| formula | case | functional | remark | result |
|---|---|---|---|---|
| V_N near the SiO2/GaN interface on the polar faces of GaN | d = 0.7 Å from interface 2 into GaN, (000-1) N-face of GaN abutting SiO2, NN: 3 Ga + 1 Si | HSE06 hybrid DFT | one site in one model; a metastable level; this method missed its lab check | Fermi level position above the GaN VBM where the stable charge state changes between 0 and -1 2.85 eV; thermodynamic transition level (0/-1), energy below the conduction band edge of GaN 0.36 eV; (0/-1) charge transition level above the a-SiO2 VBM 3.91 eV; (0/-1) charge transition level below the CBM of amorphous SiO2 3.56 eV |
| an N dangling bond (backed by two Si) with Se in place of the N near the interface of Si3N4 on the polar faces of GaN | 5.4 Å into the amorphous Si3N4 from interface 1, the Ga face, (0001), of GaN against Si3N4 | HISS | one site in one model; a metastable level in HSE06; the defect moves or rebonds away from this site; the same calculation in HSE06 missed its lab check | Fermi level position above the GaN VBM where the stable charge state changes between +2 and +1 2.35 eV |
| an O vacancy with added H near the interface of Al2O3 on GaN(0001) | 4.8 Å into the amorphous Al2O3 from interface 1, the Ga face, (0001), of GaN against Al2O3 | TASK | one site in one model; one charge is only metastable; the same calculation in HSE06 missed its lab check | Fermi level position above the GaN VBM where the stable charge state changes between +1 and 0 3.83 eV |
| an N vacancy with added H near the interface of Al2SiO5 on GaN(0001) | 1.5 Å into the GaN from interface 1, the Ga face, (0001), of GaN against Al2SiO5 | HISS | one site in one model; one charge is only metastable; the passivant doesn't stay bonded at the defect; includes a wider rearrangement of the stack; its depth differs with its charge; the same calculation in HSE06 missed its lab check | Fermi level position above the GaN VBM where the stable charge state changes between 0 and -1 4.23 eV |
| Al vacancy near the pseudomorphic Al0.5Ga0.5N/GaN(0001) interface | d = 1.0 Å into Al0.5Ga0.5N from interface 2, (000-1) N-face of GaN abutting Al0.5Ga0.5N, NN: 4 N | HISS | one site in one model; the defect moves or rebonds away from this site; not converged with the cell's size; the same calculation in HSE06 missed its lab check | Fermi level position above the GaN VBM where the stable charge state changes between +4 and +3 0.39 eV; Fermi level position above the GaN VBM where the stable charge state changes between +3 and 0 1.00 eV |
| nitrogen vacancy with an added hydrogen atom near the interface of HfO2 deposited on GaN(0001) | d = 1.5 Å into GaN, interface 1: Ga-polar GaN(0001)/HfO2 | HSE06 hybrid DFT | one site in one model; one charge is only metastable; includes a wider rearrangement of the stack; its depth differs with its charge; this method missed its lab check | Fermi level position above the GaN VBM where the stable charge state changes between 0 and -1 3.43 eV; Fermi level position above the GaN VBM where the stable charge state changes between 0 and -2 3.30 eV |